DFT results

O1 S1 Y1 in P1, Cm order with 64% unlike pairs | r²SCAN (remark: doubtful: it includes the strain energy of another functional's geometry) | energy per atom referenced to the Cm-ordered phase with 82% unlike pairs: 46.78 meV atom⁻¹
NiAg2Cu2Ir2 in P1, Cm order with 46% unlike pairs | r2SCAN+rVV10 (remark: doubtful: it includes the strain energy of another functional's geometry) | energy per atom referenced to the Cm-ordered phase with 82% unlike pairs: -95.55 meV atom⁻¹